We ran PET-MAD-S 1.6 (machine-learned potential) on InGaAlP3 [P3m1] and found that its elastic constant C44 is 34.92 GPa, its Poisson's ratio (Hill average) is 0.270, its Vickers hardness (empirical estimate) is 6.041 GPa, its longitudinal speed of sound in a polycrystal is 5.771 km/s, its transverse speed of sound in a polycrystal is 3.241 km/s and its elastic Debye temperature is 382.5 K.